Calculated properties

When the 30 In atoms in a-InGaZnO (In:Ga:Zn = 5:1:6) (quenched, defect-free, sample ID 7) is calculated with r2SCAN (remark: such values missed their lab check, which had only other elements; a learned potential made the glass), the mean size of the quadrupole coupling C_Q of ¹¹⁵In (over all) is 192 MHz, the mean size of the quadrupole coupling C_Q of ¹¹⁵In (over the 15 bonded to 5 O) is 210 MHz and the mean size of the quadrupole coupling C_Q of ¹¹⁵In (over the 13 bonded to 6 O) is 170 MHz.
We ran HSE06 on r2SCAN geometries on the 24 In atoms in a-InGaZnO (In:Ga:Zn = 2:1:3) (quenched, defect-free, sample ID 7) (remark: such values missed their lab check, which had only other elements; a learned potential made the glass) and found that its mean size of the quadrupole coupling C_Q of ¹¹⁵In (over all) is 218 MHz, its mean size of the quadrupole coupling C_Q of ¹¹⁵In (over the 13 bonded to 5 O) is 236 MHz and its mean size of the quadrupole coupling C_Q of ¹¹⁵In (over the 11 bonded to 6 O) is 197 MHz.
When a-InGaZnO (In:Ga:Zn = 4:1:1) (pristine) is calculated with LAK on r2SCAN geometries (remark: such values missed their lab check, which had only other elements; a learned potential made the glass), the mean size of the quadrupole coupling C_Q of ¹¹⁵In (mean over 7 quenched samples) is 197 MHz, the mean size of the quadrupole coupling C_Q of ¹¹⁵In (lowest of 7 quenched samples) is 182 MHz, the mean size of the quadrupole coupling C_Q of ¹¹⁵In (highest of 7 quenched samples) is 211 MHz and the scatter (1σ) of the mean size of the quadrupole coupling C_Q of ¹¹⁵In (over 7 quenched samples) is 10 MHz.